compound  symmetry  system  method  remark  result
gas-phase reaction Mo(NMe2)4 + HF → MoF(NMe2)3 + HNMe2  -  -  transition-state theory on ωB97M(2)//ωB97M-V  not checked against measurements; the reactants first form a complex; a lower saddle may have been missed; the barrier from the reactants' complex may be much higher  log10 of the pseudo-first-order rate constant in s⁻¹ at 100 Pa of co-reactant and 300 °C 6.3; log10 of the pseudo-first-order rate constant in s⁻¹ at 100 Pa of co-reactant and 400 °C 5.8
α-cristobalite SiO2(101) surface with 4.9 single silanol groups per nm²  -  band of the Si-O stretch of OH bonded to Hf and Si (mixed with the motion of the slab's own bonds; one mode per cell) at the reacting site before the step O-HfCl3* + H2O → O-HfCl2(OH)* + HCl (earlier: HfCl4 binds at O-H and loses Cl as HCl), cell area 1.6 nm²  rev-vdW-DF2  -  bond length averaged over the stretching bonds 1.688 angstrom
sinoite (disilicon dinitride oxide)  -  oxygen–hydrogen defect pair (O_N–H_i), charge -1, spin 1/2, about C1 symmetry, nucleus: N with 3 Si at 1.72 to 1.81 Å, 3.58 Å from the atom with the most spin  r2SCAN on HSE06 geometries  this charge is never the stable one; in a test radical the isotropic part was over 25% off the all-electron value  isotropic ¹⁴N hfcc 15.8 MHz; ¹⁴N anisotropic hyperfine constant b (A∥ = a + 2b) 0.84 MHz
B–H bond scission of BH* to B* + H* over Ni(111)  -  -  r2SCAN+rVV10//rev-vdW-DF2  the same calculation in rev-vdW-DF2 missed its lab check  intrinsic activation energy of the surface step, from the adsorbed reactant 0.74 eV
ordered Hf0.5Zr0.5O2  Pc  manganese interstitial, chemically ordered alloy, most stable configuration on the diffusion path  PBEsol  a rival form or path lies close; the supercell may bias an open shell's anisotropy; not checked against measurements  lowest eigenvalue of the elastic dipole tensor in charge state 0 (positive for lattice expansion) 9.5 eV; middle principal value of the elastic dipole tensor Pij at q = 0 (positive = expands the crystal) 11.7 eV; largest eigenvalue of the defect force-dipole tensor at charge 0 (positive when the defect expands the lattice) 16.8 eV
AlMe2Cl adsorbed on Si(111) with one F on each top Si atom  -  coverage 0.87 × 10¹⁴ cm⁻², molecular state  HSE06-D3//r2SCAN+rVV10  not checked against measurements; an idealized termination; counts from the monomer, though the vapour can be largely dimers; at best metastable, as a reacted form is lower in r2SCAN+rVV10  E_ads (negative for stable adsorption) -0.49 eV
a-Zr2Al2O7  -  reaction Al-O + HF → Al-F + H-O of one molecule with one Al-O bond, at one 1.75 Å bond picked for a low transition state, with the attacked Al bonded to 4 O, and the leaving O to 2 Al and 1 Zr at angles of 108° and 112° to the bond, in the product  r2SCAN+rVV10  a learned potential made the glass; other bonds change too; the molecule falls apart with no barrier; the attacked bond doesn't fully break  net Bader charge of the aluminum atom under attack 2.52 e; Bader charge on the leaving O atom -1.48 e; Bader charge of the fluorine from the molecule -0.88 e; Bader charge q(H) of the transferred atom 0.64 e
monoclinic HfO2  P21/c  interstitial Ni, charge -1, spin 1/2, about C1 symmetry, nucleus: Ni with 3 O at 1.94 to 2.14 Å and 5 Hf at 2.56 to 2.71 Å, part of the defect and with the most spin  PBEsol on HSE06 geometries  this charge is never the stable one  Voronoi spin population of the atom 0.435 electrons
gaseous SiFBr  -  name: bromofluorosilylene  CCSD(T)//ωB97X-D3(BJ)  -  ionisation energy (vertical) 10.25 eV; IP_ad 9.87 eV
model 2 of the a-SiO2/a-InGaZnO4 interface with a nearby O vacancy and added F  -  within non-crystalline InGaZnO4, 2.1 Å from interface no. 2  r2SCAN  one site in one model; a lower structure may be missing; not checked against measurements  EB, positive when bound, relative to interstitial F 7.0 Å deep in amorphous InGaZnO4, EF = E_VBM of amorphous InGaZnO4 0.57 eV; Eb (positive if bound) vs. interstitial F 7.0 Å into amorphous InGaZnO4, EF at mid-gap of amorphous InGaZnO4 1.11 eV; F dissociation energy to interstitial F 7.0 Å into a-InGaZnO4, EF at the CBM of a-InGaZnO4 1.11 eV
one Br dopant at a first-layer Mo lattice site of the Mo(110) slab  -  bromine relaxes away from the ideal site  r2SCAN+rVV10 on rescaled rev-vdW-DF2 geometries  the same calculation in rev-vdW-DF2 missed its lab check on pure metals  substitutional formation energy E_f (μ_Br from gaseous HBr minus 1/2 H2, μ_Mo from bulk solid Mo) -1.37 eV; impurity segregation energy, E(this site) − E(same site type 4.4 Å deep) -5.25 eV
gas-phase reaction e + GeCl2I2 → GeClI2 + Cl⁺ + 2e  -  -  PBE0-D3(BJ)//ωB97X-D3(BJ)  not checked against measurements  thermodynamic threshold energy at 0 K 16.48 eV
reaction Rh(Me-amd)(CO)2(g) + 5/2 O3(g) → Rh(s) + CH3NC(CH3)NCH2(g) + 2 CO2(g) + 5/2 O2(g) + 1/2 H2O(g)  -  Me-amd: N,N'-dimethylacetamidinate  optB88-vdW//rev-vdW-DF2  this method missed its lab check, putting depositions too far uphill  reaction energy from total electronic energies -8.45 eV; reaction free energy at 200 °C with each gas at 1 bar -10.01 eV; reaction free energy at 300 °C with each gas at 1 bar -10.33 eV; reaction free energy at 400 °C with each gas at 1 bar -10.64 eV
underdense amorphous InGaZnO4 of density 4.75 g/cm³  -  O atom (neighbours Ga at 1.84 Å (which has 4 O), In at 2.12 Å (5 O), In at 2.12 Å (5 O)), quenched structure 5, no defects  r2SCAN  not checked against measurements; a learned potential made the glass  O 1s binding energy shift without final-state effects, relative to the O average in the defect-free film -0.02 eV
Al–CH3 bond cleavage in adsorbed Al(CH3) to give adsorbed fragments on Cu(111)  -  -  harmonic transition-state theory on rev-vdW-DF2  this method missed its lab check on barriers  lg(k_fwd/s⁻¹) at 200 °C -2.9; lg(k_fwd/s⁻¹) at 300 °C -0.3; lg(k_fwd/s⁻¹) at 400 °C 1.6; log10 of the reverse rate coefficient in s⁻¹ per surface site at 300 °C, for unit coverages of the reacting species 10.7
corundum (alumina)  -  aluminum–oxygen divacancy (V_Al–V_O), lowest-energy configuration for each charge state  DD-r2SCAN  not checked against measurements  (-1/0) CTL above the VBM 2.74 eV; pressure coefficient of the energy separation from the VBM up to the (0/-1) level 2 meV/GPa; pressure coefficient of the energy separation from the (0/-1) level up to the CBM 48 meV/GPa